{"compound": "monoclinic ScOF", "space_group": "P21/c", "method": "r2SCAN shifted to the HSE06 gap", "zero-frequency electronic refractive index": 1.81, "ε_inf": 3.29, "real refractive index (589 nm)": 1.84, "birefringence Δn at long wavelengths": 0.105, "Δn at 589 nm": 0.114, "V_d": 48}
{"compound": "SrMnSn2Br8", "space_group": "P2/m", "method": "r2SCAN+U+rVV10 shifted to the HSE06 gap", "zero-frequency electronic refractive index": 2.12, "ε_inf": 4.48, "real refractive index (589 nm)": 2.23, "birefringence Δn at long wavelengths": 0.025, "Δn at 589 nm": 0.044, "V_d": 13}
{"compound": "orthorhombic Sr₅Si₂P₆", "space_group": "Pbam", "method": "r2SCAN+rVV10 shifted to the HSE06 gap", "zero-frequency electronic refractive index": 2.88, "ε_inf": 8.30, "real refractive index (589 nm)": 3.19, "birefringence Δn at long wavelengths": 0.038, "Δn at 589 nm": 0.048, "threshold energy for direct absorption of 1 per micrometer [eV]": 1.37}
{"compound": "rhombohedral Tl₄Y₃BiS₈", "space_group": "R3̄m", "method": "r2SCAN+rVV10 shifted to the HSE06 gap", "zero-frequency electronic refractive index": 2.81, "ε_inf": 7.87, "real refractive index (589 nm)": 3.15, "birefringence Δn at long wavelengths": 0.067, "Δn at 589 nm": 0.068, "threshold energy for direct absorption of 1 per micrometer [eV]": 2.30}
{"compound": "orthorhombic LaCu₂AlS₄", "space_group": "I222", "method": "r2SCAN shifted to the HSE06 gap", "zero-frequency electronic refractive index": 2.71, "ε_inf": 7.34, "real refractive index (589 nm)": 3.13, "birefringence Δn at long wavelengths": 0.116, "Δn at 589 nm": 0.170, "threshold energy for direct absorption of 1 per micrometer [eV]": 1.80}
{"compound": "CaMn2P2", "space_group": "P-3m1", "method": "r2SCAN shifted to the HSE06 gap", "zero-frequency electronic refractive index": 3.18, "ε_inf": 10.1, "real refractive index (589 nm)": 4.10, "birefringence Δn at long wavelengths": 0.028, "Δn at 589 nm": 0.693, "threshold energy for direct absorption of 1 per micrometer [eV]": 1.75}
{"compound": "monoclinic BaAgSbSe₃", "space_group": "P2₁/m", "method": "r2SCAN+rVV10 shifted to the HSE06 gap", "zero-frequency electronic refractive index": 3.13, "ε_inf": 9.83, "real refractive index (589 nm)": 3.77, "birefringence Δn at long wavelengths": 0.206, "Δn at 589 nm": 0.465, "threshold energy for direct absorption of 1 per micrometer [eV]": 1.53}
{"compound": "Ag3BiF7", "space_group": "Cm", "method": "r2SCAN shifted to the HSE06 gap", "zero-frequency electronic refractive index": 2.70, "ε_inf": 7.27, "birefringence Δn at long wavelengths": 1.910, "Δn at 589 nm": 1.002, "threshold energy for direct absorption of 1 per micrometer [eV]": 0.78, "calculated absorption onset relative to the band gap [eV]": 0.01}